1. Ba2AuN [P63/mmc]: HSE06 with spin-orbit coupling HSE06+SOC band gap 1.08 eV, E$_{inv}$ (HSE06, negative for inverted bands) 1.16 eV
2. cubic YMgTl [F$\bar{4}$3m]: HSE06 with spin-orbit coupling HSE06+SOC band gap 0.38 eV, E$_{inv}$ (HSE06, negative for inverted bands) 0.98 eV
3. Na2CuP [P63/mmc]: HSE06 with spin-orbit coupling HSE06+SOC band gap 0.52 eV, E$_{inv}$ (HSE06, negative for inverted bands) 0.52 eV
4. cubic Sr$_{2}$Sn [Fm$\bar{3}$m]: HSE06 with spin-orbit coupling HSE06+SOC band gap 0.83 eV, E$_{inv}$ (HSE06, negative for inverted bands) 0.83 eV
5. monoclinic NiP$_{2}$: HSE06 with spin-orbit coupling HSE06+SOC band gap 1.10 eV, E$_{inv}$ (HSE06, negative for inverted bands) 1.69 eV
6. CsZnSb [P63/mmc]: HSE06 with spin-orbit coupling HSE06+SOC band gap 0.92 eV, E$_{inv}$ (HSE06, negative for inverted bands) 0.92 eV